According to r2SCAN, a gallium-on-germanium substitution in Ni2Ge (space group No. 194) (1 of 12 replaced) has a substitution energy of -0.4 eV. At the PBEsol level, Na substituting for Zr in YZr2Zn9 (space group C2/m) (1 in 6) shows a substitution energy of 1.4 eV. At the LDA level, a copper-on-gallium substitution in zinc-blende GaP (space group No. 216) (1 of 27 replaced) (remark: doubtful: it includes the strain energy of another functional's geometry) shows a substitution energy of 1.7 eV. At the PET-OMAD-S (machine-learned potential) level, Sc substituting for Ti in TiRu2Ni2Al3 (space group Cm) (1 in 4) shows a substitution energy of 0.2 eV. At the r2SCAN+rVV10 level, a titanium-on-molybdenum substitution (site 1 of 2) in alpha-NiMoO4 (space group No. 12) (1 of 4 replaced) shows a substitution energy of -0.1 eV. According to PBEsol, P substituting for O in AmO2 (space group Fm-3m) (1 in 16) (remark: doubtful) has a substitution energy of 6.8 eV. At the PET-OMat-S+D3(BJ) (machine-learned potential) level, an antimony-on-bismuth substitution (3-fold site) in CaBi2TiO6 (space group No. 146) (1 of 6 replaced) shows a substitution energy of 0.0 eV. At the PBEsol level, a silicon-on-gallium substitution (site 1 of 2) in Ga4Al2P3As3 (space group No. 115) (1 of 16 replaced) (remark: doubtful) shows a substitution energy of 1.2 eV. At the r2SCAN level, As substituting for S (site 1 of 4) in In3GaS4 (space group P2/m) (1 in 16) shows a substitution energy of 2.2 eV. At the SOGGA level, F substituting for O (next to 2 Hf and 1 Nb) in HfNbO4 (space group P-421m) (1 in 16) (remark: doubtful: it includes the strain energy of another functional's geometry) shows a substitution energy of 0.7 eV. At the HSE06 level, a gallium-on-lead substitution (site 1 of 2) in Pb3Cd2S5 (space group No. 12) (1 of 9 replaced) (remark: doubtful: it includes the strain energy of another functional's geometry) shows a substitution energy of 1.1 eV. At the PBEsol level, a potassium-on-lanthanum substitution in T′-phase La2CuO4 (1 of 10 replaced) shows a substitution energy of 8.7 eV. According to PBEsol, a cadmium-on-silver substitution (3-fold site) in Ca2RuAg3O6 (space group No. 12) (1 of 9 replaced) (remark: not the ground state) has a substitution energy of -1.1 eV. According to PBEsol, a cadmium-on-sodium substitution in NaInGe (space group No. 216) (1 of 8 replaced) has a substitution energy of 0.9 eV. At the rVV10 level, a phosphorus-on-tellurium substitution (3-fold site) in Sn2Te3 (space group No. 166) (1 of 21 replaced) shows a substitution energy of 0.9 eV. According to vdW-DF-cx, a gallium-on-silicon substitution (4-fold site) in Co3Si7 (space group No. 229) (1 of 28 replaced) (remark: doubtful: it includes the strain energy of another functional's geometry) has a substitution energy of -0.1 eV.